Calculated properties

At the DFT-LDA level, As replacing S (As_S) (site 1 of 4) in MoW₂NbS₈ [P6̄m2] (1 of 24 replaced) (remark: doubtful) shows an electronic density of states near the Fermi level (within about 0.4 eV) of 0.281 states/eV per atom.

According to GGA-PBEsol, MoW₃Si₈ [C2/m] has an electronic density of states near the Fermi level (within about 0.4 eV) of 0.121 states/eV per atom.

According to GGA-PBE, N substituting for B in AlB2-type HfB2 [P6/mmm] (under +1.6% of biaxial strain in the (0001) plane, 1 in 16) has an electronic density of states near the Fermi level (within about 0.4 eV) of 0.197 states/eV per atom.

At the GGA-PBE level, Al substituting for Si in NiSi [Pmmn] (12.5% Al) shows an electronic density of states near the Fermi level (within about 0.4 eV) of 0.220 states/eV per atom.

At the GGA-PBEsol level, Ag replacing Ru (Ag_Ru) in AlRu₂Ti [P4/mmm] (12.5% Ag substitution) (remark: doubtful) shows an electronic density of states near the Fermi level (within about 0.4 eV) of 0.287 states/eV per atom.

According to GGA-PBE, Ni₆CoMn [P4/mmm] has an electronic density of states near the Fermi level (within about 0.4 eV) of 1.170 states/eV per atom, a spin polarization near the Fermi level of -50.54 % and a largest atomic spin magnetic moment of 3.296 μB.

At the r²SCAN level, a neutral Ge-on-Si antisite defect (Ge_Si) (site 1 of 5) in MoW₃GeSi₇ [Pmm2] (24-site supercell) shows an electronic density of states near the Fermi level (within about 0.4 eV) of 0.115 states/eV per atom.

At the GGA-PBEsol level, a neutral Ti vacancy (V_Ti) in Ti₂Ni [Fm3̄m] (24-site supercell) shows an electronic density of states near the Fermi level (within about 0.4 eV) of 1.543 states/eV per atom, a total spin moment m_s of the cell of 0.003 μB and a largest atomic spin magnetic moment of 0.001 μB.

At the LAK level, a neutral Al-on-Mo antisite defect (Al_Mo) in Al₁₂Mo₂NbTa [Pmmm] (32-site supercell) shows an electronic density of states near the Fermi level (within about 0.4 eV) of 0.347 states/eV per atom.

At the GGA-PBEsol level, Ti substituting for W in WMoN2 [P63/mmc] (1 in 8) shows an electronic density of states near the Fermi level (within about 0.4 eV) of 0.328 states/eV per atom.

According to r²SCAN, hcp gold [P6₃/mmc] (remark: doubtful) has an electronic density of states near the Fermi level (within about 0.4 eV) of 0.256 states/eV per atom.

At the GGA-PBEsol level, Heusler FeCo₂Si (remark: doubtful) shows an electronic density of states near the Fermi level (within about 0.4 eV) of 0.791 states/eV per atom and a spin polarization near the Fermi level of -48.64 %.

According to GGA-PBE, a neutral Sb-on-In antisite defect (Sb_In) (site 1 of 2) in indium(III) antimonide [Cmcm] (24-site supercell) has an electronic density of states near the Fermi level (within about 0.4 eV) of 0.439 states/eV per atom.

At the GGA-PBE level, Zn replacing Be (Zn_Be) (13-fold site) in Au₃Be₄Cd [R3] (6.25% Zn substitution) shows an electronic density of states near the Fermi level (within about 0.4 eV) of 0.211 states/eV per atom.

According to r²SCAN, La2MnCoSn2 [P-4m2] has an electronic density of states near the Fermi level (within about 0.4 eV) of 0.697 states/eV per atom, a spin polarization near the Fermi level of -41.00 % and a largest atomic spin magnetic moment of 3.899 μB.

At the GGA-PBEsol level, Al₂Ni [I4/mmm] shows an electronic density of states near the Fermi level (within about 0.4 eV) of 0.284 states/eV per atom.

At the GGA-PBE level, AlAg [P4/mmm] shows an electronic density of states near the Fermi level (within about 0.4 eV) of 0.368 states/eV per atom and a mixing energy relative to Al and Ag in the Fm3̄m structure of -8.429 meV per atom.

At the GGA-PBE level, a neutral O vacancy (V_O) (next to 1 Nb and 1 Ti) in TiNbSr₂O₆ [P4/mmm] (30-site supercell) shows an electronic density of states near the Fermi level (within about 0.4 eV) of 0.304 states/eV per atom.

According to DFT-LDA, S replacing N (S_N) (site 2 of 2) in Hf₅C₂N₃ [C2/m] (1 of 9 replaced) has an electronic density of states near the Fermi level (within about 0.4 eV) of 0.234 states/eV per atom.

According to PBE+D3(BJ), a neutral H interstitial in hcp Al [P63/mmc] (36-atom cell) has an electronic density of states near the Fermi level (within about 0.4 eV) of 0.399 states/eV per atom.

According to GGA-PBE, a neutral Mn vacancy in Mn [Fm-3m] (27-atom cell) has an electronic density of states near the Fermi level (within about 0.4 eV) of 1.549 states/eV per atom, a spin polarization near the Fermi level of 1.05 %, a total spin moment m_s of the cell of 2.191 μB and a largest atomic spin magnetic moment of 0.503 μB.

At the PBE+D3(BJ) level, Mo substituting for W in TaWSe4 [P-6m2] (1 in 4) shows an electronic density of states near the Fermi level (within about 0.4 eV) of 0.367 states/eV per atom.

At the GGA-PBEsol level, a neutral Cu-on-Al antisite defect (Cu_Al) in D0a AlCu₃ (32-site supercell) shows an electronic density of states near the Fermi level (within about 0.4 eV) of 0.306 states/eV per atom.

According to WC, Co₂Mn [P3̄m1] has an electronic density of states near the Fermi level (within about 0.4 eV) of 1.518 states/eV per atom.

At the r²SCAN level, IrNi₅Pd₂Si₈ [Cm] shows an electronic density of states near the Fermi level (within about 0.4 eV) of 0.278 states/eV per atom and a formation energy referenced to the Pm phases of PdNi₃Si₄ and PdIr₃Si₄ of -2.49 meV per atom.

According to r²SCAN, testibiopalladite (PdSbTe) has an electronic density of states near the Fermi level (within about 0.4 eV) of 0.429 states/eV per atom.

According to GGA-PBEsol, a neutral Ta-on-Nb antisite in Ti2TaNbC4 [R3m] (32-atom cell) has an electronic density of states near the Fermi level (within about 0.4 eV) of 0.294 states/eV per atom.

According to GGA-PBEsol, Zr₂Hf₂C₃N [R3m] has an electronic density of states near the Fermi level (within about 0.4 eV) of 0.163 states/eV per atom.

According to rev-vdW-DF2, Cu replacing Ni (Cu_Ni) (next to 4 Pt and 6 Si) in Ni₄Pt₄Ge₃Si₅ [Pm] (1 of 8 replaced) has an electronic density of states near the Fermi level (within about 0.4 eV) of 0.295 states/eV per atom.

According to LAK, a neutral Hf vacancy (V_Hf) in hafnium trialuminide [C2/m] (32-site supercell) has an electronic density of states near the Fermi level (within about 0.4 eV) of 0.266 states/eV per atom.

At the r²SCAN level, PtSrAs [P6₃/mmc] (remark: doubtful) shows an electronic density of states near the Fermi level (within about 0.4 eV) of 0.508 states/eV per atom.

At the DFT-LDA level, W2MoCrC4 [Pmm2] shows an electronic density of states near the Fermi level (within about 0.4 eV) of 0.249 states/eV per atom.